Simulation summary

Formula; System; Functional; Remark; Result
F-43m SiGe containing 7.3×10²⁰ cm⁻³ of P_Si defects (3.12% of Si sites); ordered alloy, neutral dopants in a periodic supercell, undoped r2SCAN lattice parameters, without SOC; HSE06 on r2SCAN geometries; not checked against measurements; E_F − E_C (undoped host with the same number of electrons in jellium) 0.244 eV
Si (Fd-3m) with As on 0.781% of the Si sites (3.9×10²⁰ cm⁻³); periodic array of neutral dopants, at the undoped r2SCAN lattice, no spin-orbit coupling; TASK on r2SCAN geometries; not checked against measurements; E_F relative to the CB edge 0.160 eV
SnO2 (space group P42/mnm) with 2.08% of the Sn atoms replaced by Sb (5.7×10²⁰ cm⁻³); periodic dopants in charge state q = 0, undoped lattice parameters from r2SCAN, w/o SOC; TASK on r2SCAN geometries; not checked against measurements; E_F relative to the CB edge 0.809 eV
3C-SiC (F-43m) containing 1.5×10²¹ cm⁻³ of substitutional Te_Si (3.12% of the Si sublattice); periodically repeated neutral impurity with -43m point symmetry, at the pure host's r2SCAN lattice constants, SOC not included; r2SCAN meta-GGA; "not checked against measurements; another form is close in energy, and other methods may prefer it"; "Fermi energy measured from the bottom of the conduction band for rigid filling of the undoped host bands with as many electrons 0.960 eV; density of states at the Fermi energy for a rigid-band model of the pristine host with equal electron density 5.6e+21 per eV per cm³"
SnO2 (P42/mnm) with a substitutional phosphorus concentration of 1.1×10²¹ cm⁻³ (4.17% of the tin positions); periodic dopants in charge state q = 0, undoped lattice parameters from r2SCAN, w/o SOC; r2SCAN meta-GGA; not checked against measurements; "Fermi energy measured from the bottom of the conduction band for rigid filling of the undoped host bands with as many electrons 1.293 eV; density of states at the Fermi energy for a rigid-band model of the pristine host with equal electron density 1.8e+21 per eV per cm³"
SnO2 (P42/mnm) with a substitutional phosphorus concentration of 1.7×10²¹ cm⁻³ (6.25% of the tin positions); periodic dopants in charge state q = 0, undoped lattice parameters from r2SCAN, w/o SOC; r2SCAN meta-GGA; "not checked against measurements; the Fermi level is uncertain"; E_F relative to the CB edge 1.620 eV
Si3Ge (P-4m2) with P on 1.56% of the Ge sites (1.9×10²⁰ cm⁻³); ordered alloy, periodic array of neutral dopants, at the undoped r2SCAN lattice, no spin-orbit coupling; TASK on r2SCAN geometries; "not checked against measurements; the sampled k-points may miss some valleys"; E_F relative to the CB edge 0.270 eV
GaAs:Sn (F-43m, [Sn] = 1.4×10²¹ cm⁻³, 6.25% of the Ga sublattice); periodic dopants in charge state q = 0, undoped lattice parameters from r2SCAN, w/o SOC; LAK on r2SCAN geometries; not checked against measurements; "Fermi energy measured from the bottom of the conduction band for rigid filling of the undoped host bands with as many electrons 0.701 eV; density of states at the Fermi energy for a rigid-band model of the pristine host with equal electron density 8.1e+21 per eV per cm³"